DFT results

L12 Ni3Mn (Pm-3m), in the unit cell of Ni3Pd by MGGAC -> net spin moment 1.42 μ_B/atom; vs experiment: unstrained Ni0.75Mn0.25 (Pm-3m): saturation moment per atom 1.02 μB (atomically ordered)